Computed values

1. periodic (111) heterostructure of alternating BaTiO$_3$ and BaSnO$_3$ perovskite layers, alternating blocks of 3 and 1 cation layers, unstressed cell, SG C2: GGA-PBEsol (remark: not checked against measurements) lowest zone-center optical phonon (40-atom cell, no LO-TO splitting) 44 cm-1, highest zone-center optical phonon (40-atom cell, no LO-TO splitting) 757 cm-1
2. rutile TiO2 with 4 interstitial H and 1 Ti vacancy in 16 formula units, lowest arrangement found, stress-free, space group P1: GGA-PBEsol (remark: not checked against measurements; the rutile cell can't hold a distortion that may lower it) lowest zone-center optical phonon (51-atom cell, no LO-TO splitting) 50 cm-1, highest zone-center optical phonon (51-atom cell, no LO-TO splitting) 3412 cm-1
3. TiO$_2$ in the rutile structure with Ti partially replaced by Y and W (2 and 1, respectively, in 16 formula units), most stable arrangement identified, P1 cell fully relaxed at 0 GPa: GGA-PBEsol (remark: not checked against measurements; the rutile cell can't hold a distortion that may lower it) lowest zone-center optical phonon (48-atom cell, no LO-TO splitting) 40 cm-1, highest zone-center optical phonon (48-atom cell, no LO-TO splitting) 856 cm-1